Calculations on the reaction Ru(CH2CHCH2)2(cod)* + O* → Ru(CH2CHCH2)2* + cyclo[CH(O)CH2CH2CHCHCH2CH2CH]* on Ru(0001) precovered with 7.5 O per nm² (1.59 nm² cell, cod: 1,5-cyclooctadiene) with harmonic transition-state theory on RPBE//rev-vdW-DF2 (remark: only an estimate, as no saddle converged; may be too fast, as any rise to the separated fragments isn't counted) yield a 200 °C forward rate constant per site at unit coverages, log10(k/s⁻¹) of -26.9, a 300 °C forward rate constant per site at unit coverages, log10(k/s⁻¹) of -19.6 and a 400 °C forward rate constant per site at unit coverages, log10(k/s⁻¹) of -14.5.
With harmonic transition-state theory on RPBE//rev-vdW-DF2, we obtain for the reaction Ir(Me-amd)(CO)2* → Ir(Me-amd)(CO)* + CO* on Ir(111) precovered with 5.0 C2H5 per nm² (1.61 nm² cell, Me-amd: N,N'-dimethylacetamidinate) (remark: may be too fast, as any rise to the separated fragments isn't counted; the reactant is unbound in this method, so this means little) a decadic logarithm of the forward rate coefficient in s⁻¹ at 200 °C of 9.0, a decadic logarithm of the forward rate coefficient in s⁻¹ at 300 °C of 9.8 and a decadic logarithm of the forward rate coefficient in s⁻¹ at 400 °C of 10.4.
Calculations on CHCHCHCHCHC* dissociation to CCHCHCHCHC* + H* on the RuAl(110) surface exposing both Al and Ru with harmonic transition-state theory on RPBE//rev-vdW-DF2 yield a decadic logarithm of the forward rate coefficient in s⁻¹ at 200 °C of 10.1, a decadic logarithm of the forward rate coefficient in s⁻¹ at 300 °C of 10.7, a decadic logarithm of the forward rate coefficient in s⁻¹ at 400 °C of 11.2 and a log10 of the site-normalized backward rate constant in s⁻¹ at unit coverages, 300 °C of 7.0.
With harmonic transition-state theory on r2SCAN+rVV10//rev-vdW-DF2, we obtain for the reaction Rh(cod)(Cp)* → Rh(cyclo[CCHCHCHCH])(cod)* + H* on Rh(211) precovered with 7.9 NH per nm² (1.78 nm² cell, cod: 1,5-cyclooctadiene) (remark: the same calculation in rev-vdW-DF2 missed its lab check on clean surfaces' barriers; the slab's lower magnetic state isn't used; may be too fast, as any rise to the separated fragments isn't counted) a decadic logarithm of the forward rate coefficient in s⁻¹ at 200 °C of 4.0, a decadic logarithm of the forward rate coefficient in s⁻¹ at 300 °C of 5.5, a decadic logarithm of the forward rate coefficient in s⁻¹ at 400 °C of 6.6 and a log10 of the reactive sticking probability at 300 °C, assuming no blocking by the layer of -1.7.
With harmonic transition-state theory on RPBE//rev-vdW-DF2, we obtain for the reaction SiH3Cl* → SiH2Cl* + H* on Si-terminated CoSi2(111) precovered with 2.7 Me-amd per nm² (1.49 nm² cell, Me-amd: N,N'-dimethylacetamidinate) (remark: the layer has a lower arrangement that the search missed; DFT didn't follow the whole path; the reactant is unbound in this method, so this means little) a decadic logarithm of the forward rate coefficient in s⁻¹ at 200 °C of 10.5, a decadic logarithm of the forward rate coefficient in s⁻¹ at 300 °C of 10.8 and a decadic logarithm of the forward rate coefficient in s⁻¹ at 400 °C of 11.0.
With harmonic transition-state theory on r2SCAN+rVV10//rev-vdW-DF2, we obtain for the reaction MoO2(acac)2* → MoO(acac)2* + O* on Mo(110) precovered with 1.7 acac per nm² (1.75 nm² cell, acac: acetylacetonate) (remark: the same calculation in rev-vdW-DF2 missed its lab check on clean surfaces' barriers; the saddle has no imaginary mode on a rigid slab; the layer rearranges into a higher form than its reference, and a lower one may exist; the search may have missed a lower arrangement of the layer; may be too fast, as any rise to the separated fragments isn't counted) a decadic logarithm of the forward rate coefficient in s⁻¹ at 200 °C of 3.9, a decadic logarithm of the forward rate coefficient in s⁻¹ at 300 °C of 5.4, a decadic logarithm of the forward rate coefficient in s⁻¹ at 400 °C of 6.4 and a log10 of the reactive sticking probability at 300 °C, assuming no blocking by the layer of 0.0.
With harmonic transition-state theory on RPBE//rev-vdW-DF2, we obtain for CH$_2$C(O)CHCCH* → CH$_2$C(O)CHCC* + H* on the Al-terminated NiAl(100) surface a decadic logarithm of the forward rate coefficient in s⁻¹ at 200 °C of -0.1, a decadic logarithm of the forward rate coefficient in s⁻¹ at 300 °C of 2.3, a decadic logarithm of the forward rate coefficient in s⁻¹ at 400 °C of 3.9 and a log10 of the site-normalized backward rate constant in s⁻¹ at unit coverages, 300 °C of 5.5.
With harmonic transition-state theory on r2SCAN+rVV10//rev-vdW-DF2, we obtain for CH$_3$CCH* → CH$_2$CCH* + H* on Al/Cu-terminated η2-CuAl(001) (axes b < c < a) (remark: the same calculation in rev-vdW-DF2 missed its lab check on barriers; the barrier may be too low, as DFT didn't follow the whole path) a decadic logarithm of the forward rate coefficient in s⁻¹ at 200 °C of -0.1, a decadic logarithm of the forward rate coefficient in s⁻¹ at 300 °C of 2.0, a decadic logarithm of the forward rate coefficient in s⁻¹ at 400 °C of 3.6, a log10 of the site-normalized backward rate constant in s⁻¹ at unit coverages, 300 °C of 3.9 and a reactive sticking coefficient at 300 °C (log10) of 0.0.
Calculations on the reaction MoF5* → MoF4* + F* on Si-terminated tetragonal MoSi2(112) precovered with 5.6 I per nm² (1.24 nm² cell) with harmonic transition-state theory on RPBE//rev-vdW-DF2 (remark: the surface itself rearranges; the layer rearranges into a higher form than its reference, and a lower one may exist; the search may have missed a lower arrangement of the layer; may be too fast, as any rise to the separated fragments isn't counted; further bonds break past the saddle; the reactant is unbound in this method, so this means little) yield a decadic logarithm of the forward rate coefficient in s⁻¹ at 200 °C of -4.6, a decadic logarithm of the forward rate coefficient in s⁻¹ at 300 °C of -1.8 and a decadic logarithm of the forward rate coefficient in s⁻¹ at 400 °C of 0.2.
Calculations on the reaction AlI* → Al* + I* on Al/Cu-terminated θ-CuAl2(101) with harmonic transition-state theory on r2SCAN+rVV10//rev-vdW-DF2 (remark: the same calculation in rev-vdW-DF2 missed its lab check on barriers) yield a decadic logarithm of the forward rate coefficient in s⁻¹ at 200 °C of 10.6, a decadic logarithm of the forward rate coefficient in s⁻¹ at 300 °C of 10.8, a decadic logarithm of the forward rate coefficient in s⁻¹ at 400 °C of 11.0, a log10 of the site-normalized backward rate constant in s⁻¹ at unit coverages, 300 °C of 8.1 and a reactive sticking coefficient at 300 °C (log10) of 0.0.
With harmonic transition-state theory on optB88-vdW//rev-vdW-DF2, we obtain for the reaction Ni(cyclo[CCHCHCHCH])(CH2CHCH2)* → Ni(CH2CHCH2)* + cyclo[CCHCHCHCH]* on Ni/Si-terminated NiSi(010) (axes b < a < c) (remark: the same calculation in rev-vdW-DF2 missed its lab check on barriers; an adsorbate's ring lies on the surface, and has nearly left its metal) a decadic logarithm of the forward rate coefficient in s⁻¹ at 200 °C of 9.5, a decadic logarithm of the forward rate coefficient in s⁻¹ at 300 °C of 10.1 and a decadic logarithm of the forward rate coefficient in s⁻¹ at 400 °C of 10.5.